Calculated properties

* trigonal Ga3Sc2AlPN5 (P3, No. 143): LDA hole effective mass m_h* harmonically averaged over directions 0.580 m₀
* hexagonal W (tungsten) (P63/mmc, No. 194): PET-OMat-S (machine-learned potential) (remark: without LO-TO splitting) maximum zone-center phonon frequency (no LO-TO splitting) 198 cm^-1